crystal & symmetry & system & theory & remark & net spin moment of the cell [μB] & largest spin moment on one atom [μB] \\
\hline
HfO$_{2}$ (hafnium dioxide) & No. 164 & $\mathrm{As_{O}}$ defect, on 1 of 18 sublattice sites & LDA & doubtful: the moment doesn't fit the electron count, so bands are partly filled on this k-mesh & 0.518 & 0.289 \\